Within DFT-PBEsol, Al2C (P-3m1) (on the lattice of Al2B) is found to have a DOS near E_F (about ±0.2 eV) of 0.398 states/eV per atom. Sn₄PbGeSi₂ (Cm, No. 8) (+3% biaxial strain in (001), no Poisson relaxation) was studied in DFT-PBEsol, where its DOS near E_F (about ±0.2 eV) equals 0.152 states/eV per atom, its strain energy E_s equals 17.34 meV per atom and its mean biaxial stress (tension positive) equals 2.917 GPa.